Calculated properties

Within r2SCAN, NdCuOSe (P4/nmm) is found to have an electron effective mass m* of 0.31 m₀.